[HSE06@PBE] ordered GeS₀.₅Se₀.₅, atomically thin sheet: calculated minimum vertical band gap = 1.505 eV
[M05] Na2InBiI6 (R3): calculated minimum vertical band gap = 3.202 eV